Simulation summary

| compound | case | functional | remark | result |
|---|---|---|---|---|
| a-HfO2 with OH coverage of 6.7 nm⁻² | C atom (in C6H17HfN2O; bonded to 3 H and C; one of 2 alike) of the adsorbed product of the step O-Hf(NEtMe)3* + H2O → O-Hf(NEtMe)2(OH)* + HNEtMe (earlier: Hf(NEtMe)4 binds at O-H and loses NEtMe as HNEtMe), areal coverage of 0.84 per square nanometer | HSE06 ΔSCF on r2SCAN+rVV10 geometries | not checked against measurements; one small patch, and a learned potential made the glass; the product may have lower forms | core-level C 1s binding-energy shift (relative to C bonded to 3 H and C in gaseous Hf(NEtMe)4) -0.96 eV |
| interstitial C near the interface of nitrided SiO2 on the polar faces of 4H-SiC | 0.6 Å into the amorphous SiO2 from interface 2, the C face, (000-1), of 4H-SiC against nitrided SiO2, bonded to 2 C at charge +2, bonded to 1 C + 3 Si at charge -2 | HSE06 hybrid DFT | one site in one model; its rebonding leaves an atom further out short of a bond; the defect moves or rebonds away from this site | net spin moment (charge state 0) 0.00 μB; length of the C atom's shortest bond, to Si (charge state 0) 1.792 Å; intrinsic atomic orbital (IAO) charge of the C atom (charge state 0) -1.20 e |